DFT results

compound	system	functional	remark	mean polar displacement of Ti along a [Å]	mean polar displacement of Ti along b [Å]	mean polar displacement of Ti along c [Å]
perovskite SrTiO3 with 2 Na for Sr and 2 Nb for Ti in 8 formula units	one quasi-random cell, stress-free, space group P1, pseudocubic axes a ≤ b ≤ c	r²SCAN+rVV10	not checked against measurements; functionals give different space groups; omits the quantum motion that keeps real SrTiO3 non-polar; includes local shifts around the defects	0.046	0.095	0.069